DFT results

At the r2SCAN+rVV10 level, polar orthorhombic (Pca21) HfO2 with Cd on 9.38% of the cation sites and compensating vacancies on 4.69% of the O sites (stress-free, one quasi-random Hf29Cd3O61 cell) shows an effective coordination number of Cd of 5.6, a mean bond length of Cd of 2.269 Å, an effective coordination number of Hf of 6.5, a mean bond length of Hf of 2.123 Å, an effective coordination number of O of 3.4 and a mean bond length of O of 2.130 Å.